Calculated properties

Au8Sn (Immm)
functional: DFT (r2SCAN)
unscreened plasma energy of free electrons: 6.96 eV
least unscreened plasma energy over polarisations: 6.78 eV
plasmonic quality −ε1/ε2 at 633 nm: 1.8
sunlight absorbed by an opaque piece: 22 %
daylight through a 10 nm film: 41 %
width of hyperbolic range: 0.00 eV